Computed values

Compound; Space group; Functional; avg. NN distance at the S site (6 neighbors) [Å]
PbCdSn2S4 (lead cadmium tin sulfide); P2/m, #10; r²SCAN; 2.887
K2AcSbS4; P2/m; r²SCAN; 3.075